Calculated properties

Within r²SCAN+rVV10, one Ar atom in a-SiOₓ (x = 1.5, Si44O66 model) (site of lowest insertion energy in one supercell, nearest atom of the unperturbed glass 3.01 Å from its center, tightest contact Ar–O 3.06 Å, thermal motion neglected) (remark: the glass is a bond-switching model) is found to have a Bader topological charge of Ar of 0.00 e, a largest single-atom displacement of the glass network of 0.08 Å and a deformation energy of the glass of 0.01 eV.